First-principles data

| Crystal | System | Theory | Remark | Most stable charge state for EF at the valence band maximum of monolayer WS2 [e] | Equilibrium charge state (EF at the 1L-WS2 CBM) [e] |
|---|---|---|---|---|---|
| an O vacancy with added 2 H near the interface of amorphous HfO2 on monolayer WS2 | 1.1 Å into the amorphous HfO2 from interface 1 | r2SCAN+rVV10 | one site in one model; shallow levels aren't counted; the passivant doesn't stay bonded at the defect; the defect moves or rebonds away from this site | 4 | 2 |